Q: What does r2SCAN give for the (210) surface of Rb2Te3 (space group Pnma)?
A: The surface energy is 0.2 J/m2.

Task: estimate the r2SCAN result for Sc5Si2Bi2 (space group Cmce).
Answer: magnetic moment 0.0 μB/atom

Q: What does HSE06 give for alpha-SrSiO3?
A: The electronic permittivity is 2.55, the lowest optical vibration at Γ is 86 cm⁻¹ and the highest vibration at Γ, with the longitudinal shift is 1156 cm⁻¹.

Task: estimate the r2SCAN result for WYN2 (221) (space group P-1) (remark: perhaps lowered by a distortion).
Answer: surface energy 1.2 J/m2

Q: What does G0W0 from r2SCAN give for SnSr2O4 (space group Cmce)?
A: The theoretical least direct gap by G0W0, before the exciton is 5.45 eV.

Task: estimate the r2SCAN result for Sc5Se7 (space group C2/m).
Answer: density 4.84 g/cm³, energy above competing phases 67 meV/atom, cohesive energy 5.05 eV/atom and states at Fermi level 0.23 per eV per atom

Q: What does r2SCAN, Reuss's bound at 300 K give for inverse perovskite AlSc3C?
A: The Reuss bulk modulus at 300 K by r2SCAN is 102.5 GPa.

In experiments on Nb (Im-3m), the electron–phonon coupling constant is 1.16 (femtosecond pump-probe reflectivity).
Q: What does linear response in r2SCAN give for Nb?
A: The electron-phonon coupling λ is 1.60.

Q: What does Boltzmann equation in r2SCAN+rVV10 give for SnAsS (space group P-1)?
A: The share of the lattice thermal conductivity that is tunnelling between modes at 300 K by the Boltzmann equation in r2SCAN is 1.95 %, the ratio of the best direction's lattice thermal conductivity to the worst's at 300 K by the Boltzmann equation in r2SCAN is 5.52, the lattice thermal conductivity in its worst direction at 300 K by the Boltzmann equation in r2SCAN is 1.14 W/(m K), the mean width of the phonons, as a share of their frequency, at 300 K by the Boltzmann equation in r2SCAN is 1.78 % and the mean lattice thermal conductivity in r2SCAN with dispersion forces at 300 K is 3.34 W/(m K).

Task: estimate the HSE06 result for GaLa3O6 (space group Cmc2_1).
Answer: lattice thermal conductivity along a at 300 K by the Boltzmann equation in HSE06 2.59 W/(m K), lattice thermal conductivity along b at 300 K by the Boltzmann equation in HSE06 2.04 W/(m K), lattice thermal conductivity along c at 300 K by the Boltzmann equation in HSE06 3.55 W/(m K), free path beyond which half of the heat is carried at 300 K by the Boltzmann equation in HSE06 36.5 nm, mean lattice thermal conductivity with one isotope of each element at 300 K by the Boltzmann equation in HSE06 2.73 W/(m K) and share of the heat-carrying phonons' scattering that is by four-phonon collisions at 300 K by the Boltzmann equation in HSE06 7.6 %

Q: What does r2SCAN, with independent particles give for Mg3Sc6O (space group R-3m)?
A: The film's extinction coefficient k at 193 nm is 1.79 and the film's refractive index n at 193 nm is 0.99.

Task: estimate the r2SCAN+D4 result for AuGeTe (space group P-3m1).
Answer: volume 25 Å³/atom

Q: What does r2SCAN give for Ag2SiSe3 (space group Cc)?
A: The bulk modulus is 34 GPa.

Experiment gives Mg2SiO4 (Pnma) a linear thermal expansion coefficient of 10 10⁻⁶/K (forsterite, technical insulator ceramic) and a Grüneisen parameter of 1.2 (forsterite, 300 K).
Task: estimate the a learned potential, quasi-harmonic to first order, on a structure that the potential relaxed and DFT didn't result for Mg2SiO4 (space group Pnma).
Answer: mean linear thermal expansion at 300 K by a learned potential 8.9 10⁻⁶/K, mean linear thermal expansion from 300 to 1000 K by a learned potential 10.9 10⁻⁶/K, mean Grüneisen parameter at 300 K by a learned potential 1.267, thermal pressure coefficient at 300 K by a learned potential 3.40 MPa/K, thermal expansion along a at 300 K by a learned potential 10.8 10⁻⁶/K and thermal expansion along b at 300 K by a learned potential 9.6 10⁻⁶/K

Q: What does r2SCAN give for HfZr2Ir3 (space group Cmcm)?
A: The theoretical band gap is 0.0 eV.

Task: estimate the HSE06 result for ZnCa3O4 (space group Cm).
Answer: magnetic moment 0.0 μB/atom